- free-standing 2H-MoTe<sub>2</sub> monolayer with Mn at the Mo site: HSE most stable charge state for E<sub>F</sub> at midgap 0.00 e, highest thermodynamically stable charge state 1 e, stable charge state, min. -1 e
- C54-TiSi<sub>2</sub>, Ir substitutional on Ti (IrTi): GGA-PBEsol (remark: not checked against measurements) ΔE^f (hydrostatic, ΔV/V<sub>0</sub> = -1.5%) -67 meV, ΔE^f (hydrostatic, ΔV/V<sub>0</sub> = +1.5%) 65 meV, ΔE<sub>f</sub> at -2% biaxial strain in the (001) plane -191 meV, ΔE<sub>f</sub> at +2% biaxial strain in the (001) plane 109 meV, strain-induced shift in formation energy, uniaxial stress along [100], ε = -1% -50 meV, strain-induced shift in formation energy, uniaxial stress along [100], ε = +1% 41 meV
- amorphous In-Ga-Zn oxide (In:Ga:Zn = 1:4:1), H atom (neighbours Ga at 1.65 Å (which has 3 O), Ga at 1.88 Å (3 O); nearest O at 2.63 and 2.76 Å) at an O vacancy holding one H (charge 0; as H on metal; the missing O was bonded to 2 Ga and 1 Zn; nearest metals Ga at 1.7 Å, Ga at 2.0 Å, Zn at 2.2 Å, Ga at 3.3 Å and Ga at 3.3 Å): r²SCAN (remark: a learned potential made the glass; it may ionize in a larger cell; this form is never the stable one in HSE06) local s spin magnetization inside the PAW sphere 0.023 electrons
- interstitial H in amorphous Ga-Zn oxide (Ga:Zn = 5:1), 174-atom sample no. 6, Fermi level at the conduction band minimum, against ½H2: DD-PBE0 (remark: a learned potential made the glass; not checked against measurements; includes a lasting rearrangement of the glass) formation energy of the charge -1 defect at its most stable site as an OH group with two electrons trapped alongside -0.61 eV
- the reaction AlCl* → Al* + Cl* on Mo(321): rev-vdW-DF2 (remark: this method missed its lab check) barrier height from the adsorbed reactant to the transition state 0.07 eV, transition-state energy referenced to the vapour-phase reactant -3.56 eV
- isolated Fe⁰–Pb⁰ atom pair, lowest electronic state found, classical scattering by the repulsive part of the potential, Pb striking Fe at rest, by laboratory energy: scalar-relativistic r²SCAN (remark: not checked against measurements) nuclear stopping power per unit atomic number density at 471 eV 757 eV Å², nuclear stopping power per unit atomic number density at 1413 eV 1430 eV Å², nuclear stopping power per unit atomic number density at 4710 eV 2620 eV Å², nuclear stopping power per unit atomic number density at 14131 eV 4340 eV Å²
- wurtzite Al<sub>0.67</sub>Sc<sub>0.33</sub>N with 16.7% B on the cation sublattice, stress-free, one quasi-random Al24Sc16B8N48 cell, uniform polarization reversal through the layered hexagonal structure: HSE06 on r²SCAN+rVV10 geometries (remark: not checked against measurements) transition-state energy for polarization switching, relative to the initial polar state 195.7 meV per formula unit
- (0001) face of AlN with three quarters of its outermost aluminum atoms bound to NH<sub>2</sub> and the remainder to NH<sub>3</sub>, Cl atom (no bond to the surface; accepting 3 H bonds from N) of reacted HCl (split into Cl (with no bond to the surface) and H (on N)), coverage 1.00 per nm²: PBEsol ΔSCF on r²SCAN+rVV10 geometries (remark: its lab check passed, but had no case like this; the slab has an unscreened polarization field; the slab's own field lowers the top's lines by roughly 0.55 eV against the substrate's; other products may be lower) E<sub>B</sub>(Cl 2p3/2) (adsorbate-free surface E<sub>vac</sub> = 0, calibrated to one experimental line) 200.92 eV
- amorphous In-Ga-Zn oxide (In:Ga:Zn = 2:1:3), O atom (bonded to 2 In, 1 Ga and 1 Zn; 2.85 Å from the defect) at interstitial H (charge -1; as a hydroxyl; nearest metals Zn at 2.5 Å, Zn at 2.5 Å, Zn at 2.6 Å, In at 2.7 Å and In at 2.7 Å): LAK on r²SCAN geometries (remark: such values missed their lab check; a learned potential made the glass; metals trap two of the electrons, and in HSE06 such forms are almost never as stable as charge +1; includes a lasting rearrangement of the glass) C_Q(¹⁷O) -1.57 MHz
- gas-phase reaction GeCl3(NEt2) → GeCl3 + NEt2: CCSD(T)//PBE0-D3(BJ) (remark: not checked against measurements) bond dissociation enthalpy at 298 K 313.1 kJ/mol
- zinc-blende InP, Y substitutional on In (YIn), with the pure elements as reservoirs: HSE (remark: a hybrid suits this metal reservoir poorly; not checked against measurements) defect formation enthalpy with the Fermi energy at midgap -1.38 eV, stable charge state q at midgap E<sub>F</sub> 0.00 e, charge-state 0 formation energy (E<sub>F</sub> at the VB maximum) -1.38 eV
- BaZn<sub>5</sub> [Cmcm, No. 63], r2SCAN structure, axes c < b < a: HSE06 + Boltzmann transport with a constant mean free path (remark: the same calculation in r2SCAN missed its lab check) initial slope dρ_H/dB of the ordinary Hall resistivity for B ∥ a at 295 K (negative if electron-like) 6.93 ×10⁻¹⁰ m³/C, ordinary Hall coefficient for B ∥ b and ω<sub>cτ</sub> ≪ 1 at 295 K (R<sub>H</sub> < 0 for electrons) 5.57 ×10⁻¹⁰ m³/C, initial slope dρ_H/dB of the ordinary Hall resistivity at 295 K for B ∥ c (negative if electron-like) -0.678 ×10⁻¹⁰ m³/C, directional mean of the ordinary Hall coefficient for ω<sub>cτ</sub> ≪ 1 at 295 K (R<sub>H</sub> < 0 for electrons) 3.94 ×10⁻¹⁰ m³/C